Formula, Space group, System, Theory, Theoretical band gap [eV]
monoclinic Br2ClHRb4, No. 10, -, r²SCANh, 4.5
CaPtP, Pmc21, "(110) surface, 3.8 Å film", DFT-r2SCAN, 0.6
tetragonal CoRuSc6, No. 139, -, DFT-r2SCAN, 0.0
monoclinic BC5Si4Ti10, No. 10, -, r²SCAN+D3(BJ)-ATM, 0.0